Ru3Pd2Ni3Ge8 (space group Pm, No. 6), Ru_{i}^0, 32-atom cell, from the pure elements
functional: r2SCAN
defect formation enthalpy ΔHf: 2.66 eV

Sc3AgIn2 (space group P4/mmm, No. 123), Vac_{Ag}^0, 24-atom cell, from the pure elements
functional: HSE06
remark: doubtful: it includes the strain energy of another functional's geometry
defect formation enthalpy ΔHf: 1.32 eV

Y2CuNi3Ge4 (space group P-4m2), neutral Ge vacancy (site 2 of 3), 30-atom cell, from the pure elements
functional: r2SCAN+rVV10
defect formation enthalpy ΔHf: 1.84 eV

CaNi2Ga (space group P6_3/mmc, No. 194), Vac_{Ni}^0, 32-atom cell, from the pure elements
functional: PBEsol
defect formation enthalpy ΔHf: 0.76 eV

CoAl6Si2 (space group P31m), neutral Al vacancy (12-fold site), 27-atom cell, from the pure elements
functional: r2SCAN+rVV10
remark: doubtful: it includes the strain energy of another functional's geometry
defect formation enthalpy ΔHf: 1.73 eV

Ga2AlN3 (space group C2221), neutral H interstitial, 48-atom cell, from the pure elements
functional: PBEsol
defect formation enthalpy ΔHf: 2.84 eV

SnGeSeTe (space group P3m1, No. 156), Ge_{i}^0, 48-atom cell, from the pure elements
functional: HSE06
remark: doubtful: it includes the strain energy of another functional's geometry
defect formation enthalpy ΔHf: 2.61 eV

MoIr2Co (space group Cmcm), neutral Ir-on-Mo antisite, 32-atom cell, from the pure elements
functional: PBEsol
defect formation enthalpy ΔHf: 1.55 eV

V7Ge (space group I4/mmm, No. 139), Va_{Ge}^0, 32-atom cell, Ge-rich
functional: r2SCAN
defect formation enthalpy ΔHf: 4.16 eV

NaBiZr2O6 (space group C2/m, No. 12), Vac_{O}^0 (3-fold site), 30-atom cell, from the pure elements
functional: SevenNet-l3i5 (machine-learned potential)
defect formation enthalpy ΔHf: 4.38 eV

Sn2Ge3SSe4 (space group Cm), neutral Ge vacancy (site 2 of 3), 30-atom cell, from the pure elements
functional: TM
remark: doubtful: it includes the strain energy of another functional's geometry
defect formation enthalpy ΔHf: 0.19 eV

Au3Ag2Bi3 (space group P6_3/mcm, No. 193), Ag_{Au}^0, 32-atom cell, from the pure elements
functional: PBEsol
defect formation enthalpy ΔHf: 0.18 eV

La2RhNi3Si4 (space group P-4m2, No. 115), Vac_{Si}^0 (site 1 of 3), 30-atom cell, from the pure elements
functional: r2SCAN
defect formation enthalpy ΔHf: 2.27 eV

Ta2BP (space group P6_3/mmc, No. 194), Vac_{P}^0, 32-atom cell, from the pure elements
functional: r2SCAN-L
remark: doubtful: it includes the strain energy of another functional's geometry
defect formation enthalpy ΔHf: 3.53 eV

Y8SiBi3Te4 (space group R-3m, No. 166), Vac_{Y}^0 (next to 2 Bi, 1 Si and 3 Te), 32-atom cell, from the pure elements
functional: r2SCAN
defect formation enthalpy ΔHf: 2.31 eV

LiZn2GaO4 (space group I-42m, No. 121), Li_{Zn}^0, 32-atom cell, from the pure elements
functional: MS0
remark: doubtful: it includes the strain energy of another functional's geometry
defect formation enthalpy ΔHf: 0.73 eV